Computed values

r2SCAN predicts that Na6CrFeSi2C2O14 (space group Pm) (+2.25% shear strain between [010] and [100]) (remark: not the ground state) has a magnetization M of 0.3 μ_B/atom.

WC gives CaCr2S4 (space group P2/m) (spins parallel) a magnetization M of 0.9 μ_B/atom.

r2SCAN+D3(BJ) predicts that trigonal Mo2V2STe7 (space group #156) has a magnetization M of 0.2 μ_B/atom.

AM05+U+SOC gives rhombohedral GdSiO (space group #166) a magnetization M of 2.3 μ_B/atom.